Computed values

Y8O10(O2)F2 [C2/m, monoclinic] | r2SCAN | density: 5.38 g/cm³ | energy above competing phases: 34 meV/atom | cohesive energy: 6.88 eV/atom
HfSb2O7 [C2/c] | r2SCAN | density: 7.50 g/cm³ | energy above competing phases: 24 meV/atom | cohesive energy: 5.24 eV/atom
Sc3Mo4N8 [P63/mmc] | r2SCAN | density: 6.55 g/cm³ | energy above competing phases: -39 meV/atom | cohesive energy: 6.12 eV/atom | states at Fermi level: 0.44 per eV per atom
Mg2InN [P63/mmc] | r2SCAN | density: 4.34 g/cm³ | energy above competing phases: 52 meV/atom | cohesive energy: 3.22 eV/atom | states at Fermi level: 0.26 per eV per atom
Ni26Pt4Au2GaGe30B [Pm, monoclinic] | r2SCAN | density: 9.28 g/cm³ | cohesive energy: 4.56 eV/atom | states at Fermi level: 0.279 per eV per atom
K2AlNbO5 [Ima2, orthorhombic], NM calculation | r2SCAN | density: 3.73 g/cm³ | cohesive energy: 5.61 eV/atom
ZnScGaTiO6 [P21/m, monoclinic] | r2SCAN | density: 4.69 g/cm³ | cohesive energy: 5.76 eV/atom
Ti2V5W5Cd6 [P4mm, tetragonal] | r2SCAN | density: 10.61 g/cm³ | energy above competing phases: 28 meV/atom | cohesive energy: 4.42 eV/atom | states at Fermi level: 0.60 per eV per atom
RbYTi2O6 [P4/mmm, tetragonal] | r2SCAN | density: 4.09 g/cm³ | energy above competing phases: 6 meV/atom | cohesive energy: 6.44 eV/atom
ordered Cs0.5Na0.5CaReO5 [P21/m, monoclinic] | r2SCAN | density: 5.02 g/cm³ | energy above competing phases: 29 meV/atom | cohesive energy: 5.41 eV/atom
LiAg3Ti2O6 [C2/m] | vdW-DF-cx | density: 6.00 g/cm³ | energy above competing phases: -34 meV/atom
Ca16BiSi7O31F [Cm, monoclinic] | PBE0 | density: 3.29 g/cm³ | energy above competing phases: 23 meV/atom
(NH4)7Li(NH3)(IO4)8 [P1, triclinic] | HSE06+D3 | density: 3.08 g/cm³
HgTe2 [P3221, trigonal] | r2SCAN+rVV10 | density: 7.84 g/cm³ | energy above competing phases: 33 meV/atom | cohesive energy: 1.99 eV/atom
Ag3Ti2S6 [R-3, rhombohedral] | r2SCAN+rVV10 | density: 4.52 g/cm³ | energy above competing phases: 170 meV/atom | cohesive energy: 4.14 eV/atom | states at Fermi level: 0.60 per eV per atom
Gd(OH)Se [P21/m, monoclinic] | r2SCAN | density: 6.05 g/cm³ | energy above competing phases: -40 meV/atom | cohesive energy: 5.08 eV/atom
Sr6Mn2TiGe3O18 [Pmmm, orthorhombic] | r2SCAN | density: 5.91 g/cm³ | cohesive energy: 5.49 eV/atom
Sr5LaAlHf3Ge2O18 [P21/m, monoclinic] | r2SCAN | density: 7.09 g/cm³ | energy above competing phases: 19 meV/atom | cohesive energy: 6.40 eV/atom
AlPoAt [Pnma, orthorhombic] | r2SCAN+rVV10 | density: 6.42 g/cm³ | energy above competing phases: -31 meV/atom
disilver trioxide (Ag2O3) [Fdd2, orthorhombic] | r2SCAN | density: 7.00 g/cm³ | energy above competing phases: 86 meV/atom | cohesive energy: 2.90 eV/atom [measured: density = 7.084 g/cm³]
Ag14Sb12O37 [R3, rhombohedral] | LDA | density: 7.28 g/cm³ | states at Fermi level: 0.03 per eV per atom
Mg4HfPd4Al [Cmmm, orthorhombic] | r2SCAN | density: 7.15 g/cm³ | energy above competing phases: 32 meV/atom | cohesive energy: 3.98 eV/atom | states at Fermi level: 0.39 per eV per atom
RbGaPo2 [C2/c, monoclinic] | r2SCAN | density: 5.72 g/cm³ | energy above competing phases: 21 meV/atom | cohesive energy: 2.63 eV/atom
Cs2Na10Pt13Cu10 [C2/m, monoclinic] | r2SCAN | density: 9.16 g/cm³ | energy above competing phases: 46 meV/atom | cohesive energy: 3.80 eV/atom | states at Fermi level: 0.28 per eV per atom